formula; space group; system; theory; remark; defect formation energy [eV]
Al12NbTaTi2; #47; neutral Al monovacancy (site 1 of 6), 32-atom supercell, referenced to the pure elements; PET-MAD-S 1.6 (machine-learned potential); -; 2.2
AlAs2In; #46; neutral antisite Al on the As sublattice (next to 1 Al and 3 In), 32-atom supercell, referenced to the pure elements; PBE; doubtful; 2.5
In2Al3AsSb4; Cm; neutral Sb-on-Al antisite (site 1 of 3), 30-atom cell, from the pure elements; SevenNet-l3i5 (machine-learned potential); -; 1.4
C2SiTi; #186; neutral C monovacancy (next to 3 Si and 1 Ti), 32-atom supercell, referenced to the pure elements; r2SCAN; doubtful: it includes the strain energy of another functional's geometry; 2.5